DFT results

We ran r2SCAN+rVV10 on monoclinic C12H24N2O2 in P2_1/c, monoclinic and found that its mean electron effective mass is 2.10 electron masses. When rhombohedral (S8)3(AsI3) in R3m, rhombohedral is calculated with r2SCAN+rVV10, the mean electron effective mass is 4.40 electron masses. When orthorhombic BaSr3Cu8(BO3)8 in P222, orthorhombic is calculated with DFT-r2SCAN, the mean electron effective mass is 3.10 electron masses. When orthorhombic Ce2HfSe5 in Pnma, orthorhombic is calculated with DFT-r2SCAN, the mean electron effective mass is 1.20 electron masses. When CaCeFeN3 in P21/m is calculated with DFT-r2SCAN, the mean electron effective mass is 8.40 electron masses. When K2P3 in Fddd is calculated with r2SCAN+rVV10, the mean electron effective mass is 0.97 electron masses. When orthorhombic Sr3ZnAl4O10 in Pca2_1, orthorhombic is calculated with DFT-r2SCAN, the mean electron effective mass is 0.44 electron masses. When cubic Fr2NaAmI6 in Fm-3m, cubic is calculated with r2SCAN+rVV10, the mean electron effective mass is 2.60 electron masses.